| Formula | System | Method | Result |
|---|---|---|---|
| [Sn(HPO₄)(OH)(H₂O)]- in aqueous media | distorted trigonal pyramidal, singlet, ligand bound by 1 phosphoryl O, protonated at phosphoryl O; ligand, in any protonation state: phosphate | B3LYP-D4/C-PCM with no outer waters | length of the O–H bond to the most positive H atom 0.972 angstrom; ZPE 167.6 kJ/mol; coordination number of tin 3 |
| aqueous [Pd(C5H7O2)(OH)(H2O)] | square planar, singlet, ligand bound by 2 carbonyl O; ligand, in any protonation state: acetylacetonate | B3LYP-D4/C-PCM with no outer waters | length of the O–H bond to the most positive H atom 0.973 angstrom; ZPE 394.0 kJ/mol; coordination number of palladium 4 |
| aqueous-phase [Ce(C₂O₄)₂(H₂O)₅] | capped square antiprismatic, singlet, ligand bound by 4 carboxyl O; ligand, in any protonation state: oxalate | B3LYP-D4/C-PCM with no outer waters | length of the O–H bond to the most positive H atom 0.971 angstrom; ZPE 452.6 kJ/mol; coordination number of cerium 9 |